{"formula": "Sc₂CF₂", "sg": "R3̄m, rhombohedral", "xc": "SevenNet-0+D3(BJ) (machine-learned potential)", "elastic constant C44 [GPa]": 51.25, "Poisson's ratio (Hill average)": 0.286}
{"formula": "intermetallic Mg₆SnAl", "sg": "P4/mmm, tetragonal", "case": "fixed Mg₆GaAl cell", "xc": "PBEsol", "remark": "doubtful: the k-mesh, or the interpolation on it, may be too coarse", "elastic constant C44 [GPa]": 23.33}
{"formula": "AlIn₅P₄Sb₂", "sg": "P3m1, trigonal", "xc": "SevenNet-l3i5 (machine-learned potential)", "elastic constant C44 [GPa]": 16.97, "Poisson's ratio (Hill average)": 0.311, "Vickers hardness (empirical estimate) [GPa]": 3.276, "longitudinal speed of sound in a polycrystal [km/s]": 4.103, "transverse speed of sound in a polycrystal [km/s]": 2.150, "elastic Debye temperature [K]": 234.2}
{"formula": "intermetallic CoNi₇", "sg": "I4/mmm, tetragonal", "xc": "EAM (force field)", "elastic constant C44 [GPa]": 121.9, "Poisson's ratio (Hill average)": 0.301, "longitudinal speed of sound in a polycrystal [km/s]": 5.702, "transverse speed of sound in a polycrystal [km/s]": 3.044, "elastic Debye temperature [K]": 456.2}
{"formula": "Rb₃TeO₃F₃", "sg": "R3, rhombohedral", "xc": "SevenNet-l3i5 (machine-learned potential)", "elastic constant C44 [GPa]": 15.77, "Poisson's ratio (Hill average)": 0.328, "longitudinal speed of sound in a polycrystal [km/s]": 3.348, "transverse speed of sound in a polycrystal [km/s]": 1.696, "elastic Debye temperature [K]": 208.4}
{"formula": "rock-salt yttrium monotelluride", "xc": "r2SCAN", "elastic constant C44 [GPa]": 10.38, "Poisson's ratio (Hill average)": 0.328}
{"formula": "intermetallic NbCu₃Al₂", "sg": "P6₃/mmc, hexagonal", "xc": "SevenNet-0 (machine-learned potential)", "elastic constant C44 [GPa]": 6.06, "Poisson's ratio (Hill average)": 0.443, "longitudinal speed of sound in a polycrystal [km/s]": 4.897, "transverse speed of sound in a polycrystal [km/s]": 1.561, "elastic Debye temperature [K]": 220.3}
{"formula": "Cd₄MgS₅ (cadmium magnesium sulfide)", "sg": "I4̄m2, tetragonal", "xc": "PET-MAD-S 1.6+D3(BJ) (machine-learned potential)", "elastic constant C44 [GPa]": 23.72, "Poisson's ratio (Hill average)": 0.387, "longitudinal speed of sound in a polycrystal [km/s]": 4.353, "transverse speed of sound in a polycrystal [km/s]": 1.872, "elastic Debye temperature [K]": 217.0}
{"formula": "silver thiophosphate", "sg": "I4̄2m, tetragonal", "xc": "PET-OMat-S (machine-learned potential)", "elastic constant C44 [GPa]": 18.59, "Poisson's ratio (Hill average)": 0.373, "longitudinal speed of sound in a polycrystal [km/s]": 3.990, "transverse speed of sound in a polycrystal [km/s]": 1.795, "elastic Debye temperature [K]": 214.6}
{"formula": "Cu₂SiP₂", "sg": "I4̄2d, tetragonal", "xc": "PET-OMAD-S (machine-learned potential)", "elastic constant C44 [GPa]": 28.13, "Poisson's ratio (Hill average)": 0.357, "longitudinal speed of sound in a polycrystal [km/s]": 5.852, "transverse speed of sound in a polycrystal [km/s]": 2.756, "elastic Debye temperature [K]": 371.4}
{"formula": "intermetallic LaSr₃Pd", "sg": "I4mm, tetragonal", "xc": "PET-MAD-S 1.6 (machine-learned potential)", "elastic constant C44 [GPa]": 10.33, "Poisson's ratio (Hill average)": 0.265, "longitudinal speed of sound in a polycrystal [km/s]": 2.889, "transverse speed of sound in a polycrystal [km/s]": 1.633, "elastic Debye temperature [K]": 153.9}
{"formula": "AlGa₂B₂P₅", "sg": "R3m, rhombohedral", "xc": "PET-OMAD-S (machine-learned potential)", "elastic constant C44 [GPa]": 49.37, "Poisson's ratio (Hill average)": 0.261, "Vickers hardness (empirical estimate) [GPa]": 8.723, "longitudinal speed of sound in a polycrystal [km/s]": 7.202, "transverse speed of sound in a polycrystal [km/s]": 4.097, "elastic Debye temperature [K]": 532.1}
{"formula": "D022 zirconium trialuminide", "xc": "PET-OMat-S (machine-learned potential)", "elastic constant C44 [GPa]": 87.34, "Poisson's ratio (Hill average)": 0.171, "longitudinal speed of sound in a polycrystal [km/s]": 7.232, "transverse speed of sound in a polycrystal [km/s]": 4.556, "elastic Debye temperature [K]": 574.0}
{"formula": "K₂TeAt₆", "sg": "I4/m, tetragonal", "xc": "PET-MAD-S 1.6 (machine-learned potential)", "elastic constant C44 [GPa]": 3.27, "Poisson's ratio (Hill average)": 0.327, "longitudinal speed of sound in a polycrystal [km/s]": 1.532, "transverse speed of sound in a polycrystal [km/s]": 0.777, "elastic Debye temperature [K]": 71.38}
{"formula": "IrMn8", "sg": "I4/mmm", "xc": "PBEsol", "remark": "not the ground state; doubtful", "elastic constant C44 [GPa]": 204.3, "Poisson's ratio (Hill average)": 0.287, "longitudinal speed of sound in a polycrystal [km/s]": 7.012, "transverse speed of sound in a polycrystal [km/s]": 3.834, "elastic Debye temperature [K]": 575.8}
{"formula": "intermetallic W₂IrPtNi₂", "sg": "P4mm, tetragonal", "xc": "r2SCAN", "elastic constant C44 [GPa]": 147.8, "Poisson's ratio (Hill average)": 0.322, "longitudinal speed of sound in a polycrystal [km/s]": 4.952, "transverse speed of sound in a polycrystal [km/s]": 2.537, "elastic Debye temperature [K]": 353.7}